Simulation summary

We ran r2SCAN on rhombohedral VMnO2 (R-3m, rhombohedral) and found that its volume per atom is 10 Å³ per atom.
We ran r2SCAN+U on monoclinic CeAgRb2F6 (P21/c, monoclinic) and found that its volume per atom is 20 Å³ per atom.